Calculated properties

compound; case; theory; remark; result
bare (101) surface of anatase TiO2; "C atom (bonded to O and Mo; one of 6 alike) of intact adsorbed Mo(CO)6, adsorption density 0.86 nm⁻²"; r²SCAN+rVV10; -; "carbon–oxygen bond length 1.14 angstrom; carbon–molybdenum bond length 2.07 angstrom; vertical distance above the highest heavy atom of the adsorbate-free surface 4.5 angstrom"
clean (111) surface of copper; C atom (bonded to O and Co) of intact adsorbed Co(CO)3(NO), adsorption density 1.14 nm⁻²; r²SCAN+rVV10; -; "carbon–oxygen bond length 1.14 angstrom; carbon–cobalt bond length 1.77 angstrom; vertical distance above the highest heavy atom of the adsorbate-free surface 3.5 angstrom"
clean GaN(10-10) surface; C atom (bonded to O and 2 C, and to N of the surface) of intact adsorbed hexafluoroacetylacetone (enol), adsorption density 1.01 nm⁻²; r²SCAN+rVV10; at best metastable, as a reacted form is lower; "carbon–oxygen bond length 1.37 angstrom; smallest bond length d(C–C) 1.55 angstrom; longest C–C bond length 1.57 angstrom; d(C–N_surf) 1.53 angstrom; vertical distance above the highest heavy atom of the adsorbate-free surface 1.6 angstrom"